{"compound": "a-In-Si-Zn-O (In:Si:Zn = 3:1:2) containing an H_i defect", "system": "145-atom sample no. 2, Fermi level at the conduction band minimum, against ½H2", "method": "HSE06 hybrid DFT", "remark": "a learned potential made the glass; the activation energy is too high, to judge by measurements on In-Ga-Zn oxides", "formation energy of the most stable site plus percolation barrier for migration, charge +1 [eV]": 0.38}
{"compound": "H_i in a-Ga-Zn-O (Ga:Zn = 5:1)", "system": "174-atom sample no. 6, Fermi level at the conduction band minimum, against ½H2", "method": "HSE06 hybrid DFT", "remark": "a learned potential made the glass; the activation energy is too high, to judge by measurements", "formation energy of the most stable site plus percolation barrier for migration, charge +1 [eV]": 1.00}
{"compound": "H_i in a-In-W-O (In:W = 5:1)", "system": "165-atom sample no. 2, Fermi level at the conduction band minimum, against ½H2", "method": "HSE06 hybrid DFT", "remark": "a learned potential made the glass; the activation energy is too high, to judge by measurements on In-Ga-Zn oxides", "formation energy of the most stable site plus percolation barrier for migration, charge +1 [eV]": 0.64}